monoclinic palladium antimonide (Pd3Sb4) (space group #12) (at 7.5 GPa) was studied in SCAN+rVV10, where its R(589 nm) equals 63.27 %, its index of refraction at 589 nm equals 2.661, its extinction coefficient κ (λ = 589 nm) equals 3.946, its index of refraction at 193 nm equals 1.389 and its extinction coefficient κ (λ = 193 nm) equals 2.244.